Calculated properties

formula & space group & case & method & remark & result \\
\hline
trigonal Hf3 O8 Sn1 & P3m1 & - & MS2 & doubtful: it includes the strain energy of another functional's geometry & formation energy from the elements -2.89 eV/atom \\
hexagonal TaP (tantalum phosphide) & P-6m2 & (11-20)-oriented surface, 6.6 Å thick & DFT (LDA) & doubtful: it includes the strain energy of another functional's geometry & surface formation energy 2.88 J m⁻² \\
cubic Co3 Fe5 & Im-3m & - & AM05 & - & DOS within ~0.4 eV of E$_{F}$ 0.702 states/eV per atom; spin polarisation in the vicinity of the Fermi level -42.26 %; largest local magnetic moment (spin contribution) 2.637 μ_B \\
cubic Mn1 V1 & Pm-3m & neutral antisite vanadium on the Mn sublattice, 32-atom host supercell & DFT (LDA) & doubtful: the average over energy may be far from the value at the Fermi level itself, and can even change the other way & DOS within ~0.4 eV of E$_{F}$ 0.549 states/eV per atom \\